Computed values

(001) FePt2 surface (I4/mmm) | r2SCAN | surface energy: 1.58 J/m2
ZnNi9O10 (P-1), (2-21) surface | r2SCAN+U | surface energy: 1.10 J/m2
(100) ordered Mg0.75Hg0.25Te surface (P-43m) | r2SCAN+rVV10 | surface energy: 0.55 J/m2
LaCuO3 (R-3c), (12-32) surface | r2SCAN+U | surface energy: 1.36 J/m2
ZnHfN2 (Pna21), (120) surface | r2SCAN | surface energy: 1.83 J/m2
(110) Mg2O7Ta2 surface (C2/m) | r2SCAN | surface energy: 1.05 J/m2
(001) ordered ZnSiSb0.5As1.5 surface (C2) | r2SCAN | surface energy: 0.67 J/m2
(0001) AlC2Ta3 MAX phase surface | r2SCAN+rVV10 | surface energy: 2.86 J/m2
(221) A15 W surface | r2SCAN | surface energy: 3.91 J/m2; vs experiment: W (Im-3m): mean surface energy 2.8 J/m² (crystal-vapor)
(111) Au2InMg7 surface (P4/mmm) | r2SCAN+rVV10 | surface energy: 0.91 J/m2
(100) Cu2S2SiTe2Zn surface (C2) | r2SCAN | surface energy: 0.36 J/m2
(10-17) Fe8VZr3 surface (R3m) | r2SCAN | surface energy: 2.41 J/m2
(001) Ni3PtSi4 surface (P21/m), no spin | r2SCAN | surface energy: 1.73 J/m2
(121) Mo3Ti surface (Immm) | r2SCAN | surface energy: 3.07 J/m2
TaI2Br2 (Immm), (013) surface | r2SCAN+rVV10 | surface energy: 0.16 J/m2
(311) BIr6Sc2 surface (Fm-3m) | PBEsol | surface energy: 3.01 J/m2
(110) PtTl2 surface (I4/mcm) | r2SCAN | surface energy: 0.36 J/m2
(10-2) La2O6PdZn surface (P21/c) | r2SCAN | surface energy: 1.43 J/m2
(110) BF5Ni surface (C2/c) | r2SCAN | surface energy: 0.29 J/m2
(22-41) CuLaMg4 surface (P-62m) | r2SCAN | surface energy: 0.96 J/m2
(10-11) CCr2Ga MAX phase surface | PBEsol | surface energy: 2.23 J/m2
(302) Lu2O4Sr surface (Pnma) | r2SCAN | surface energy: 1.33 J/m2
(20-21) AuGaMg surface (P-62m) | r2SCAN | surface energy: 0.96 J/m2
(111) ordered Ta0.5Nb0.5CuAl surface (Amm2) | r2SCAN | surface energy: 2.38 J/m2
(401) Ge4InPd2Y4 surface (C2/m) | r2SCAN | surface energy: 1.28 J/m2
(021) Bi5Pd3Sr2 surface (Cmc21) | r2SCAN+rVV10 | surface energy: 0.70 J/m2
ScHfSn (P63/mmc), (21-30) surface | r2SCAN | surface energy: 1.28 J/m2
(100) GaNa6Nb3O24Si6 surface (P1) | r2SCAN | surface energy: 0.97 J/m2
Pb2HfZrO6 (Cm), (010) surface | r2SCAN | surface energy: 0.90 J/m2
Ti2MoIr (Fm-3m), (331) surface | r2SCAN | surface energy: 2.85 J/m2
Zr4Cu3 (I4/mmm), (101) surface | r2SCAN | surface energy: 1.91 J/m2
(112) Cu3SbTe4 surface (I-42m) | r2SCAN+rVV10 | surface energy: 0.42 J/m2